Computed values

[r2SCAN meta-GGA] AlOsO4 (space group C2/m, no. 12): formation energy per atom = -2.0 eV/atom
[r2SCAN+U] grattarolaite (Fe3O3(PO4)): energy gain of the lowest magnetic state found (collinear or noncollinear) over the trial's own order = 0.0 meV per magnetic atom, frozen-geometry noncollinear (NCL) energy gain = 0.0 meV per magnetic atom, noncollinear (NCL) energy gain ΔE vs. the lowest collinear (CL) state = 0.0 meV per magnetic atom, stabilisation energy of non-coplanar magnetic order with respect to the lowest-energy planar or collinear order = 0.0 meV per magnetic atom, EFM − E_min (minimum over collinear and non-collinear orders) = 171 meV per magnetic atom, magnetization allowing for noncollinear spins = 0.00 T
[r2SCAN+rVV10] RhC2O5 (space group Pca21, no. 29): net spin moment = 0.0 μB per atom
[r2SCAN+rVV10] WSe5 (space group P21, no. 4): calculated bandgap energy = 1.4 eV
[r2SCAN meta-GGA] ordered Sc0.6In0.4N (space group R-3m, no. 166): volume per atom = 12 Å³/atom
[r2SCAN+U] Ni2MoO6 (space group P-3, no. 147): maximum on-site magnetic moment = 1.69 μB, net magnetization = 0.00 T, ferromagnetic stabilization energy relative to the lowest competing magnetic order = -15 meV per magnetic atom
[r2SCAN, by a search for non-collinear orders] MnTiN2 (space group P63mc, no. 186): net moment μ_net with unconstrained spin directions = 0.00 μB per formula unit
[DFT (PBEsol)] Li3Co4Ni3Ga8 (space group Cmmm, no. 65): volume per atom = 12 Å³/atom